HSE06 hybrid DFT run on CsGa5Te8 (I-4m2) finished: calculated E_gap = 1.39 eV
r2SCAN+rVV10 run on In2Te3Se2 (Cm) finished: calculated E_gap = 1.53 eV